DFT results

trigonal Zr<sub>5</sub>NbN<sub>6</sub> [P-3m1, #164] / TPSS (remark: doubtful: it includes the strain energy of another functional's geometry) / ΔH<sub>f</sub>: -1.73 eV per atom
trigonal Au<sub>3</sub>InSn<sub>4</sub> [P-3m1, #164] / DFT (PBE) (remark: doubtful: it includes the strain energy of another functional's geometry) / ΔH<sub>f</sub>: -0.11 eV per atom
hexagonal NbMoTe<sub>4</sub> [P-6m2, #187] / DFT (PBE) (remark: doubtful: it includes the strain energy of another functional's geometry) / ΔH<sub>f</sub>: -0.30 eV per atom
HfVO4 [P-4m2] / DFT (PBEsol) / ΔH<sub>f</sub>: -2.87 eV per atom
orthorhombic CaSn<sub>2</sub>O<sub>5</sub> [Cmcm, #63] / r2SCAN meta-GGA / ΔH<sub>f</sub>: -2.19 eV per atom
hexagonal PdSe [P6<sub>3</sub>mc, #186] / PET-OMAD-S (machine-learned potential) / ΔH<sub>f</sub>: -0.08 eV per atom
monoclinic Ga<sub>2</sub>O<sub>3</sub> / WC (remark: doubtful: it includes the strain energy of another functional's geometry) / ΔH<sub>f</sub>: -1.86 eV per atom [expt.: formation enthalpy = -1089 kJ/mol (298.15 K)]
Ru3NiSi8 [Pmmm] / DFT (PBEsol) / ΔH<sub>f</sub>: -0.41 eV per atom
tetragonal HgBe<sub>4</sub>Te<sub>5</sub> [I-4, #82] / r2SCAN meta-GGA / ΔH<sub>f</sub>: -0.39 eV per atom
hexagonal AuAg [P-6m2, #187] / PBE+SOC (remark: doubtful: it includes the strain energy of another functional's geometry) / ΔH<sub>f</sub>: -0.03 eV per atom [expt.: Ag0.5Au0.5 (alloy, Fm-3m): formation enthalpy = -0.95 kcal/mol (solid solution)]
monoclinic Sn<sub>2</sub>SiC [Cm, #8] / r2SCAN meta-GGA / ΔH<sub>f</sub>: 0.58 eV per atom
tetragonal AgCuCrF<sub>6</sub> [P4<sub>2</sub>nm, #102] / PBE+U / ΔH<sub>f</sub>: -2.19 eV per atom
rhombohedral PbBi<sub>6</sub>S<sub>10</sub> [R-3m, #166] / PET-OMat-S+D3(BJ) (machine-learned potential) / ΔH<sub>f</sub>: -0.49 eV per atom
trigonal AuScTe<sub>2</sub> [P-3m1, #164] / optB88-vdW / ΔH<sub>f</sub>: -0.67 eV per atom
In2O3 [Pnma] / r2SCAN meta-GGA (remark: doubtful: it includes the strain energy of another functional's geometry) / ΔH<sub>f</sub>: -1.64 eV per atom [expt.: In2O3 (cubic, Ia-3): formation enthalpy = -925.79 kJ/mol, or -1.919 eV/atom (298.15 K)]
rhombohedral LaGaSe<sub>3</sub> [R-3c, #167] / DFT (PBE) / ΔH<sub>f</sub>: -1.10 eV per atom
RuCo3Si8 [Cmmm] / DFT (PBE) (remark: doubtful: it includes the strain energy of another functional's geometry) / ΔH<sub>f</sub>: -0.39 eV per atom
hexagonal ReFe<sub>9</sub> [P-6m2, #187] / PET-OMat-S (machine-learned potential) / ΔH<sub>f</sub>: 0.12 eV per atom
β-SbO<sub>2</sub> [C2/c, #15] / PW91 / ΔH<sub>f</sub>: -1.17 eV per atom [expt.: Sb2O4 (orthorhombic, Pna21): formation enthalpy = -214 kcal/mol (298 K)]
cubic Ag<sub>2</sub>CoAl [Fm-3m, #225] / MACE-MPA-0 (machine-learned potential) / ΔH<sub>f</sub>: 0.18 eV per atom
rhombohedral Hf<sub>2</sub>ZrCP [R3m, #160] / r2SCAN meta-GGA / ΔH<sub>f</sub>: -0.90 eV per atom
cubic Ac<sub>2</sub>ZnSn [Fm-3m, #225] / r2SCAN meta-GGA / ΔH<sub>f</sub>: -0.49 eV per atom
tetragonal PbGeO<sub>2</sub> [P4mm, #99] / LAK (remark: doubtful: it includes the strain energy of another functional's geometry) / ΔH<sub>f</sub>: -1.28 eV per atom
AgAs2CuS2 [Pmc21, No. 26] / DFT (PBEsol) / ΔH<sub>f</sub>: -0.11 eV per atom
trigonal PdMn [P-3m1, #164] / PET-OMat-S (machine-learned potential) / ΔH<sub>f</sub>: 0.00 eV per atom
cubic perovskite PbTiO<sub>3</sub> / TPSS (remark: doubtful: it includes the strain energy of another functional's geometry) / ΔH<sub>f</sub>: -2.36 eV per atom [expt.: PbTiO3 (distorted CaTiO3 type, P4mm): formation enthalpy = -286.5 kcal/mol (298 K)]
Al7As3Sb4 [Cm] / DFT (PBEsol) / ΔH<sub>f</sub>: -0.23 eV per atom
trigonal HfPtSe<sub>2</sub>Te<sub>2</sub> [P3m1, #156] / vdW-DF-cx (remark: doubtful: it includes the strain energy of another functional's geometry) / ΔH<sub>f</sub>: -0.69 eV per atom
rhombohedral ZrWC<sub>2</sub> [R-3m, #166] / DFT (PBE) / ΔH<sub>f</sub>: -0.47 eV per atom
Mo3ReS7Te [Cm, No. 8] / DFT-LDA (remark: doubtful: it includes the strain energy of another functional's geometry) / ΔH<sub>f</sub>: -0.86 eV per atom
orthorhombic SiGe [Imm2, #44] / RPBE (remark: doubtful: it includes the strain energy of another functional's geometry) / ΔH<sub>f</sub>: 0.04 eV per atom
HfNbO6Sr2 [I4/m, No. 87] / SevenNet-l3i5 (machine-learned potential) / ΔH<sub>f</sub>: -3.04 eV per atom